{"compound": "ordered In0.5Al0.5P0.5Sb0.5", "space_group": "#25", "system": "(001) in-plane biaxial strain of -3%, no out-of-plane cell relaxation", "method": "DFT (PBEsol)", "energy relative to the unstrained structure [meV atom⁻¹]": 22.70, "mean biaxial stress (tension positive) [GPa]": -4.655}
{"compound": "PdKCsCl4", "space_group": "#47", "system": "-3% isotropic strain within the (001) plane", "method": "DFT (PBEsol)", "energy relative to the unstrained structure [meV atom⁻¹]": 5.145, "mean biaxial stress (tension positive) [GPa]": -0.900}
{"compound": "MgSiO3", "space_group": "#12", "system": "+0.8% isotropic strain within the (001) plane", "method": "optB88-vdW", "energy relative to the unstrained structure [meV atom⁻¹]": 1.190, "mean biaxial stress (tension positive) [GPa]": 2.312}
{"compound": "K4IBrCl2F4", "space_group": "Amm2", "system": "-4.5% biaxial strain in the (001) plane, other dimensions held", "method": "rev-vdW-DF2", "energy relative to the unstrained structure [meV atom⁻¹]": 19.36, "mean biaxial stress (tension positive) [GPa]": -3.195}